DFT results

- Al1 La3 O6 (space group Cmc21, no. 36): r2SCAN meta-GGA theoretical largest energy gap near the Fermi level 4.720 eV, theoretical ε(lowest unoccupied) − ε(highest occupied) 4.720 eV
- Cd3 Mg1 Te4 (space group Pm, no. 6), neutral Cd vacancy (site 1 of 3), 32 atoms per supercell: DD-r2SCANH theoretical largest energy gap near the Fermi level 1.711 eV, largest single-site spin moment (m_max) 0.288 μB
- N2 Sc1 Y1 (space group Pmm2, no. 25): GW (G₀W₀@r2SCAN) theoretical largest energy gap near the Fermi level 0.719 eV, theoretical ε(lowest unoccupied) − ε(highest occupied) 0.719 eV
- PbC2N2S2 (space group C2/c), neutral C vacancy, 28-atom cell: HSE06 hybrid DFT theoretical largest energy gap near the Fermi level 1.991 eV, theoretical ε(lowest unoccupied) − ε(highest occupied) 1.991 eV, net spin magnetic moment per cell 2 μB, largest single-site spin moment (m_max) 0.547 μB